crystal & system & theory & remark & minimum over time of the distance from the projectile to the nearest Cl atom [Å] & minimum over time of the distance from the projectile to the nearest Si atom [Å] & highest recoil energy among the slab's silicon atoms [eV] & highest recoil energy among the slab's chlorine atoms [eV] \\
\hline
Si(100)-(2×1), with one Cl on each dimer atom & one impact of a neutral 25 eV Ne atom, incident along the normal, on a line that passes 1.91 Å from Si 1.2 Å below the top and 0.14 Å from Si 2.5 Å below the top, slab at 0 K & r2SCAN molecular dynamics & one trajectory, not a mean & 2.43 & 1.22 & 14.38 & 0.40 \\